crystal  symmetry  system  method  result  measured
Pb3TiO6  Cm  -  r²SCAN  crystal density 8.45 g/cm³; signed distance to the hull of all other phases (positive above) 46 meV per atom; energy of cohesion 4.80 eV atom⁻¹  -
W3SiP2  P-62m  -  r²SCAN  crystal density 12.13 g/cm³; signed distance to the hull of all other phases (positive above) 45 meV per atom; energy of cohesion 6.21 eV atom⁻¹; electronic density of states at the Fermi level N(E$_{F}$) 0.46 per eV per atom  -
ThLa$_{3}$  #223  -  r2SCAN+rVV10  crystal density 7.89 g/cm³; energy of cohesion 4.60 eV atom⁻¹; electronic density of states at the Fermi level N(E$_{F}$) 1.847 per eV per atom  -
Fe3AlC  R-3m  -  r²SCAN  crystal density 6.18 g/cm³; signed distance to the hull of all other phases (positive above) 114 meV per atom; energy of cohesion 5.07 eV atom⁻¹; electronic density of states at the Fermi level N(E$_{F}$) 0.64 per eV per atom  -
VNiSb  P63/mmc  -  r²SCAN  crystal density 8.42 g/cm³; signed distance to the hull of all other phases (positive above) 74 meV per atom; energy of cohesion 4.14 eV atom⁻¹; electronic density of states at the Fermi level N(E$_{F}$) 0.91 per eV per atom  -
Na$_{3}$AlF$_{6}$ (sodium aluminum fluoride)  #148  non-spin-polarized  r2SCAN+rVV10  crystal density 2.84 g/cm³; energy of cohesion 4.67 eV atom⁻¹  Na3AlF6 (cryolite, monoclinic, P21/c): density = 2.97 g/cm³ (specific gravity)
Rh$_{2}$KP$_{2}$  #139  -  GGA-PBEsol  crystal density 5.25 g/cm³; electronic density of states at the Fermi level N(E$_{F}$) 0.28 per eV per atom  -
Cu$_{2}$Se (copper(I) selenide)  #96  -  r2SCAN+rVV10  crystal density 7.43 g/cm³; signed distance to the hull of all other phases (positive above) 104 meV per atom; energy of cohesion 3.70 eV atom⁻¹  Cu2Se (cubic C1, Fm-3m): density = 6.84 g/cm³; Cu2Se (phase not stated): cohesive energy = 3.34 eV per atom (heats of formation)
Al$_{3}$AuLi$_{2}$  #156  -  GGA-PBEsol  crystal density 5.18 g/cm³; electronic density of states at the Fermi level N(E$_{F}$) 0.29 per eV per atom  -
CsBr$_{3}$F  #123  -  optB86b-vdW  crystal density 3.77 g/cm³; signed distance to the hull of all other phases (positive above) 144 meV per atom; electronic density of states at the Fermi level N(E$_{F}$) 1.27 per eV per atom  -
In$_{3}$P$_{2}$SBr  #31  -  r2SCAN+rVV10  crystal density 4.48 g/cm³; signed distance to the hull of all other phases (positive above) 33 meV per atom; energy of cohesion 3.34 eV atom⁻¹  -
defect pyrochlore KTO  -  -  r²SCAN  crystal density 6.02 g/cm³; signed distance to the hull of all other phases (positive above) 47 meV per atom; energy of cohesion 6.35 eV atom⁻¹  KTaO3 (cubic perovskite, Pm-3m): density = 7.022 g/cm³ (calculated from crystal structure)